a free-standing (101) film of 8 cation layers cut from tetragonal (P42/nmc) Hf0.5Zr0.5O2, indexed on a 3.6 × 3.6 × 5.2 Å cell, Hf and Zr in alternate planes, with 4 × (O replaced by 2 F) on each face per 45 Å² cell by LDA on r2SCAN+rVV10 geometries (remark: not checked against measurements; it may have no barrier to the lower form; only metastable) → surface energy σ (mean of both faces, relative to the crystal and free HF and H2O at 0 K) -1.07 J/m^2, ΔE vs. bulk m-phase (P21/c) and free HF and H₂O at 0 K -104.2 meV per cation, unsigned vacuum potential jump ΔV_vac between opposite faces 0.08 eV
Pbcn HfO₂ (111) slab in vacuum (5 cation layers), Miller indices referred to a 4.9 × 5.7 × 5.2 Å cell, under +1.5% biaxial strain, clean surfaces by PBEsol on r2SCAN+rVV10 geometries (remark: not checked against measurements; it may have no barrier to the lower form; only metastable) → surface energy σ (mean of both faces, relative to the equally strained crystal) 1.36 J/m^2, energy relative to the unstrained bulk monoclinic (P21/c) phase 570.5 meV per cation, unsigned vacuum potential jump ΔV_vac between opposite faces 0.00 eV
unsupported 8-cation-layer ZrO₂ (1̄01) slab cleaved from the monoclinic P21/c phase, double-sided H₂O adsorption, 4 per side per 35 Å² cell by one-shot HSE06 on r2SCAN+rVV10 orbitals and geometries (remark: the same calculation in r2SCAN+rVV10 missed its lab check) → surface energy σ (mean of both faces, relative to the crystal and free H2O at 0 K) -0.45 J/m^2
a free-standing (010) film of 6 cation layers cut from brookite (Pbca) TiO2, indexed on a 9.2 × 5.4 × 5.1 Å cell, with 2 HF taken up on each face per 47 Å² cell by r2SCAN+rVV10 (remark: not checked against measurements) → surface energy σ (mean of both faces, relative to the crystal and free HF at 0 K) 0.16 J/m^2, ΔE_ads per HF vs. the bare slab (exothermic if negative) -1.648 eV
Rh (Fm-3m), (13 11 -1) surface, unreconstructed, vicinal to (110) by RPBE on rescaled PBEsol geometries (remark: not checked against measurements) → surface energy σ 2.19 J/m^2
Co(301) surface (Fm3̄m), non-reconstructed, misoriented from the (100) plane by PBEsol (remark: not checked against measurements) → surface energy σ 3.13 J/m^2; vs experimental value: Co (Fm-3m): mean surface energy 2.282 J/m² (high temperature, near melting point)